Calculated properties

Task: estimate the GGA-PBEsol result for Ge3SiO8 in R-3 (+0.8% uniaxial strain along [1-100]).
Answer: average electron effective mass 0.20 mₑ

Q: What does HSE03 give for ZrSrO3 in Imma?
A: The theoretical electronic band gap is 4.91 eV.